the Ti-Ta-Nb-Mo compound TiTaNbMo6 (space group P312) ((0001) biaxial strain, ε = +0.75%) was studied in DFT (PBEsol), where its density of states within about 0.2 eV of the Fermi level equals 0.723 states/eV per atom, its energy relative to the unstrained cell equals 1.173 meV/atom and its mean in-plane stress, positive in tension equals 1.991 GPa.
cobalt boride (Co2B3) (space group P6_3/mmc) was studied in WC, where its density of states within about 0.2 eV of the Fermi level equals 0.481 states/eV per atom.
Within DFT (PBEsol), Pr2O2Se (space group P-3m1) (on the lattice of Pr2O2S) is found to have a density of states within about 0.2 eV of the Fermi level of 2.588 states/eV per atom, a spin polarisation near the Fermi level of 100 % and a largest spin moment on one atom of 1.838 μB.
Within PBEsol+SOC, barium manganese vanadium oxide (Ba2MnVO6) (space group Fm-3m) (at 10 GPa) is found to have a density of states within about 0.2 eV of the Fermi level of 0.227 states/eV per atom, a largest spin moment on one atom of 2.236 μB and a largest orbital moment on one atom, in size of 0.013 μB.
Zr2SiGe (space group Fm-3m) (at 12 GPa) was studied in SCAN, where its density of states within about 0.2 eV of the Fermi level equals 1.158 states/eV per atom and its mean Fermi velocity equals 3.609 10⁵ m/s.
Within hybrid DFT (HSE06), Ce2N2Cl5 (space group Cmmm) (at 4 GPa) (remark: doubtful) is found to have a density of states within about 0.2 eV of the Fermi level of 0.398 states/eV per atom.
AlPd6Te (space group P4/mmm) was studied in hybrid DFT (HSE06), where its density of states within about 0.2 eV of the Fermi level equals 0.300 states/eV per atom, its shear modulus (Hill average) equals 48.31 GPa, its Young's modulus (Hill average) equals 131.6 GPa, its elastic constant C11 equals 212.9 GPa, its elastic constant C12 equals 137.0 GPa and its elastic constant C13 equals 132.5 GPa.
Within DFT (r2SCAN), niccolite (NiAs) ((0001) plane strained biaxially by +2.25%, remaining dimensions unchanged) is found to have a density of states within about 0.2 eV of the Fermi level of 0.564 states/eV per atom, a mean Fermi velocity of 5.524 10⁵ m/s, an energy relative to the unstrained cell of 14.40 meV/atom and a mean in-plane stress, positive in tension of 6.916 GPa.
indium gallium phosphide (InGaP2) (space group Pmm2) was studied in hybrid DFT (HSE06), where its density of states within about 0.2 eV of the Fermi level equals 0.290 states/eV per atom and its mean Fermi velocity equals 13.75 10⁵ m/s.
Within DFT (PBEsol), the Co-Ni compound CoNi4 (space group R-3m) (+2.4% axial strain along [0001] at fixed cross-section) is found to have a density of states within about 0.2 eV of the Fermi level of 1.369 states/eV per atom, a spin polarisation near the Fermi level of -75.48 %, a largest spin moment on one atom of 1.689 μB, an energy relative to the unstrained cell of 7.429 meV/atom and a uniaxial stress, positive in tension of 9.617 GPa.
Sc2SbTe (space group Pmmn) (using the Sc2SbSe cell parameters) was studied in OFR2, where its density of states within about 0.2 eV of the Fermi level equals 0.446 states/eV per atom.
manganese nitride (Mn2N) (space group Pnnm) was studied in AM05, where its density of states within about 0.2 eV of the Fermi level equals 0.707 states/eV per atom, its spin polarisation near the Fermi level equals -8.02 % and its largest spin moment on one atom equals 2.131 μB. When Mn2N (orthorhombic, Pbcn) is measured, the ordered moment is 1.6 μB (for Mn, 120 K).
the Co-Pt compound CoPt (space group P4/nmm) was studied in HISS, where its density of states within about 0.2 eV of the Fermi level equals 0.555 states/eV per atom, its spin polarisation near the Fermi level equals -60.16 % and its largest spin moment on one atom equals 2.139 μB. Experimentally, CoPt (CuAuI type, P4/mmm) has an ordered moment of 1.6 μB (for Co, ordered).
the Sc-Fe-Co compound Sc2FeCo3 (space group R-3m) ((0001) biaxial strain, ε = -0.8%) was studied in DFT (r2SCAN), where its density of states within about 0.2 eV of the Fermi level equals 0.708 states/eV per atom, its spin polarisation near the Fermi level equals -52.77 % and its largest spin moment on one atom equals 2.602 μB.
Within DFT (LDA), V5Ru3 (space group P4/mmm) is found to have a density of states within about 0.2 eV of the Fermi level of 1.107 states/eV per atom.
Within DFT (LDA), the Mn-Co-Mg compound MnCo2Mg3 (space group P4/mmm) (using the MnCo2Tl3 cell parameters) is found to have a density of states within about 0.2 eV of the Fermi level of 1.041 states/eV per atom, a spin polarisation near the Fermi level of -66.38 % and a largest spin moment on one atom of 4.421 μB.
Within DFT (r2SCAN), the Co-Al-Cu compound Co3AlCu2 (space group Amm2) is found to have a density of states within about 0.2 eV of the Fermi level of 0.630 states/eV per atom, a spin polarisation near the Fermi level of -51.63 % and a largest spin moment on one atom of 1.769 μB.
Within HSE12s, the Hf-Ni-Al compound HfNi2Al5 (space group I4/mmm) ((001) biaxial strain, ε = -4.5%) is found to have a density of states within about 0.2 eV of the Fermi level of 0.198 states/eV per atom.
magnesium cadmium cobalt telluride (MgCdCo2Te4) (space group I-4m2) was studied in BEEF-vdW, where its density of states within about 0.2 eV of the Fermi level equals 0.596 states/eV per atom, its spin polarisation near the Fermi level equals -12.09 % and its largest spin moment on one atom equals 1.169 μB.
WCo4Al (space group F-43m) was studied in hybrid DFT (HSE06), where its density of states within about 0.2 eV of the Fermi level equals 0.486 states/eV per atom and its spin polarisation near the Fermi level equals 8.71 %.
Within DFT (PBEsol), the Rh-Ni compound Rh4Ni3 (space group Cm) (at 7.5 GPa) is found to have a density of states within about 0.2 eV of the Fermi level of 1.601 states/eV per atom, a spin polarisation near the Fermi level of -8.32 % and a largest spin moment on one atom of 0.440 μB.
SnCd2STe2 (space group Imm2) was studied in vdW-DF2, where its density of states within about 0.2 eV of the Fermi level equals 0.210 states/eV per atom.
Within rSCAN, TiNiFe2Ir2Al2 (space group P-4m2) (remark: not the ground state) is found to have a density of states within about 0.2 eV of the Fermi level of 0.589 states/eV per atom, a spin polarisation near the Fermi level of -45.36 % and a largest spin moment on one atom of 2.454 μB.
Within DFT (r2SCAN), the Co-Cu-Al compound Co3CuAl2 (space group P3m1) (at 4.5 GPa) is found to have a density of states within about 0.2 eV of the Fermi level of 0.587 states/eV per atom, a spin polarisation near the Fermi level of -42.70 % and a largest spin moment on one atom of 1.690 μB.